formula	case	functional	remark	result
O interstitial in amorphous In-Ga-Zn-O (In:Ga:Zn = 2:1:2)	site hosting a peroxide anion at net defect charge 0, cation–O distances 1.95 Å (Zn) and 2.14 Å (In) for one atom, 2.17 and 2.34 Å (both In) for the other	r2SCAN meta-GGA	a learned potential made the glass; not checked against measurements, and a related check on crystals missed; a single hole may be bound too weakly; one site in one model	(0/-1) defect level below the bottom of the conduction band 0.34 eV; (0/-1) defect level above the top of the valence band 0.96 eV
V_O in a-In-Ga-O (In:Ga = 2:1)	O coordination 2 In + 2 Ga, mean of 3 sites	HSE06 hybrid DFT	a learned potential made the glass; not checked against measurements; the RPA puts such levels lower in energy; some of its traps are shallow in r2SCAN, and may ionise in a larger cell; leaves out sites that trap nothing; at some sites another trap is over 1 eV lower	(+2/0) defect level below the bottom of the conduction band -0.55 eV
h-BN (monolayer, free-standing), defect: Mo_N	-	dielectric-dependent range-separated hybrid r2SCAN	the conduction band edge is a weakly bound state; such values missed their lab check	(+1/0) defect level below the bottom of the conduction band 5.72 eV; (0/-1) defect level below the bottom of the conduction band 1.96 eV
substitutional N at the O site in a-InGaZnO with In:Ga:Zn = 2:1:3	O site, pre-substitution d(O–Ga) = 1.86 Å, d(O–Zn) = 1.95 Å, d(O–Ga) = 1.95 Å	DD-PBE0	a learned potential made the glass; not checked against measurements, and a related check on crystals missed; a single hole may be bound too weakly; one site in one model	(+1/0) defect level below the bottom of the conduction band 0.31 eV; (+1/0) defect level above the top of the valence band 2.69 eV
interstitial O in amorphous Ga-Zn oxide (Ga:Zn = 1:2)	at a site where it rests at charge 0 as a peroxide ion, with O bonded to Ga at 1.94 Å, Ga at 1.94 Å, and O bonded to Zn at 2.05 Å, Zn at 2.06 Å	r2SCAN meta-GGA	a learned potential made the glass; not checked against measurements, and a related check on crystals missed; a single hole may be bound too weakly; one site in one model; a lower form exists; includes a lasting rearrangement of the glass	(-1/-2) defect level below the bottom of the conduction band 1.04 eV; (-1/-2) defect level above the top of the valence band 0.54 eV
H interstitial in amorphous In-Ga-Mg-O (In:Ga:Mg = 1:1:1)	N = 154 atoms, sample 1	HSE06 (relaxed in HSE06)	a learned potential made the glass; not checked against measurements; the RPA puts such levels lower in energy; corrected for the glass's own relaxation	(+1/-1) transition level below the conduction band minimum (most stable site for each charge state, hydride only for charge -1) -0.60 eV; energy of the conduction band minimum relative to the (+1/-1) transition level, between each charge state's most favourable site 0.02 eV
interstitial O in amorphous In-Ga oxide (In:Ga = 1:1)	at a site where it rests at charge 0 as a peroxide ion, with O bonded to In at 2.26 Å, In at 2.31 Å, In at 2.41 Å, and O bonded to In at 2.16 Å, In at 2.30 Å	HSE06 (relaxed in HSE06)	a learned potential made the glass; not checked against measurements, and a related check on crystals missed; the RPA puts such levels lower in energy; one site in one model	(0/-2) defect level below the bottom of the conduction band 1.12 eV
H interstitial in amorphous In-Hf-Zn-O (In:Hf:Zn = 3:1:2)	N = 145 atoms, sample 1	HSE06 hybrid DFT	a learned potential made the glass; not checked against measurements; the RPA puts such levels lower in energy	(+1/-1) transition level below the conduction band minimum (most stable site for each charge state, hydride only for charge -1) -0.46 eV; energy of the conduction band minimum relative to the (+1/-1) transition level, between each charge state's most favourable site -0.07 eV
interstitial O in amorphous InGaZnO4 of low density (5.53 g/cm³)	at a site where it rests at charge 0 as a peroxide ion, with O bonded to Ga at 1.86 Å, and O bonded to Zn at 2.12 Å, Zn at 2.14 Å, In at 2.22 Å	HSE06 (relaxed in HSE06)	a learned potential made the glass; not checked against measurements, and a related check on crystals missed; one site in one model; the glass itself moved as HSE06 relaxed it	(0/-1) defect level below the bottom of the conduction band 0.84 eV; (0/-1) defect level above the top of the valence band 1.93 eV
interstitial molecular O2 in amorphous In-Ga-Zn-O with In:Ga:Zn of 3:1:2	void-adjacent site, where it sits as a triplet O2 molecule at charge 0, O–Zn bonds of 2.27 and 2.13 Å	HISS	a learned potential made the glass; not checked against measurements, and a related check on crystals missed; one site in one model; includes a lasting rearrangement of the glass	(-1/-2) defect level below the bottom of the conduction band 0.68 eV
Cl_O in a-Ga2O3	3-fold O site, pre-defect bonds to Ga of 1.86/1.86/1.89 Å	HSE06 (relaxed in HSE06)	a learned potential made the glass; not checked against measurements; one site in one model; one of its charges may have a lower form; may include the glass's own relaxation; includes a lasting rearrangement of the glass	(+1/-1) defect level below the bottom of the conduction band -0.17 eV
rutile (titanium dioxide)	Zn interstitial	HSE06 hybrid DFT	a lower state may be missing; the host's gap is unsure; this method missed its lab check	(+2/+1) defect level below the bottom of the conduction band 0.17 eV